| crystal | space group | functional | Sommerfeld coefficient γ [mJ/(mol K²)] |
|---|---|---|---|
| NaZr2AsTe2 | R-3m | PBEsol with the coupling to phonons | 5.88 |